[DFT (r2SCAN)] amorphous indium zinc oxide with an atomic In:Zn ratio of 2:1, Zn atom (bonded to 4 O; 2.20 Å from the defect) at an O vacancy holding one H (charge +1; as H on metal; the missing O was bonded to 2 In and 2 Zn; nearest metals Zn at 2.2 Å, Zn at 2.3 Å, In at 2.3 Å, In at 2.6 Å and In at 3.0 Å) (remark: not checked against measurements; a learned potential made the glass; without the cell's charged background, about 0.2 eV higher per unit of positive charge; with the core hole its sign may differ): initial-state zinc 1s core-electron binding energy minus its mean value in the film without defects = 0.39 eV, initial-state Zn 1s core-level shift (CLS) from the same atom's binding energy in the pristine structure = 0.39 eV
[rev-vdW-DF2] clean Au(111), ordered monolayer of the sulfonic acid C8H18O3S (R-SO3H → RSO3* + ½ H2, R = octyl), 4.58 molecules per nm², 1 per cell (remark: this kind of calculation missed its lab check; without the herringbone reconstruction): adlayer thickness from the outermost atom of the uncoated surface to that of the adsorbates, disregarding hydrogen = 11.3 Å
[CCSD(T)//ωB97X-D3(BJ)] gas-phase ligand exchange TiH(N(CH3)2)2Cl + SiH4 → TiH2(N(CH3)2)2 + SiH3Cl (remark: not checked against measurements): enthalpy change from reactants to products at 298 K = 137.8 kJ mol⁻¹
[optB88-vdW//rev-vdW-DF2] scission of surface-bound Al(CH3)3 into surface-bound Al(CH3)2 and CH3 on Mo(321) predosed with Cl to 7.2 atoms/nm², 1.11 nm² cell (remark: the same calculation in rev-vdW-DF2 missed its lab check on clean surfaces' barriers; an adsorbed state may be short-lived; the layer rearranges into a higher form than its reference, and a lower one may exist): forward activation barrier from the adsorbed reactant = 0.07 eV
[DFT (r2SCAN)] zinc-blende GaP (F-43m), vacancy of P, net spin 1 μB at charge -2 and 0 μB at charge -3 (remark: one charge is never the lowest (negative U); the same atoms are lower as another defect; such values missed their lab check): relaxation energy in charge state -2, from the equilibrium geometry of charge state -3 = 0.40 eV, dimensionless Huang–Rhys coupling constant S for the defect relaxing in charge state -2 from its charge -3 geometry = 34, effective vibrational energy ħΩ of the charge -2 state along the -2/-3 configuration coordinate = 11 meV, relaxation energy in charge state -3, from the equilibrium geometry of charge state -2 = 0.38 eV, dimensionless Huang–Rhys coupling constant S for the defect relaxing in charge state -3 from its charge -2 geometry = 26, effective vibrational energy ħΩ of the charge -3 state along the -2/-3 configuration coordinate = 14 meV
[ωB97M-V//r2SCAN+rVV10] HfF4(-111), ligand transfer F* + Hhfac → hfac* + HF, which hands hfac to a top Hf atom (originally bonded to 6 F), 1.78 nm² cell (remark: not checked against measurements): energy of the deepest minimum found relative to the separated reactants = -1.60 eV, reaction energy from the deepest bound state found to the separated products = 0.94 eV
[DFT-PBEsol] non-polar orthorhombic (Pbcn) Hf0.5Zr0.5O2 with Sc on 6.25% of the cation sites and W on 3.12% of the cation sites, stress-free, one quasi-random Zr15Hf14Sc2WO64 cell (remark: not checked against measurements): shortest lattice parameter of the pseudocubic cell = 4.930 Å, median of the three pseudocubic lattice parameters = 5.195 Å, largest of the three pseudocubic cell lengths = 5.695 Å
[PBE0-D3(BJ)/SMD//B3LYP-D4] the aqueous oxidation of the Si-Ge bond of SiH3-GeH3 (a cluster model of SiGe) by peracetic acid with HF, 3 further explicit waters, etchant at 1 mol/L, its parts already together, one-step oxidation (remark: this method missed its lab check): free energy of the pre-reaction complex with respect to the isolated reactants at 25 °C = 25.0 kJ mol⁻¹, Gibbs free energy of activation from the separated reactants, Si–O and Ge–O forming, Si–Ge and O–O breaking, 2 H transferred, T = 25 °C = 103.6 kJ mol⁻¹, relative free energy of the product complex (PC) at 25 °C, with the sum of the isolated reactants set to zero = -393.6 kJ mol⁻¹